First-principles data

1. reaction Al(dmap)(CH3)* → Al(dmap)* + CH3* on Ni(111), dmap: 1-dimethylamino-2-propoxide: optB88-vdW//rev-vdW-DF2 (remark: this method puts whole depositions too far uphill) reaction energy (each species adsorbed separately) -0.10 eV
2. isolated Ga⁰–Sb⁰ atom pair, lowest electronic state found, relative to the separated-atom limit: scalar-relativistic PBE0 (remark: not checked against measurements) interaction energy (1.3 Å apart) 43.08 eV, interaction energy (1.4 Å apart) 27.72 eV, interaction energy (1.5 Å apart) 17.70 eV, interaction energy (1.6 Å apart) 11.07 eV, interaction energy (1.8 Å apart) 3.706 eV, interaction energy (2 Å apart) 0.577 eV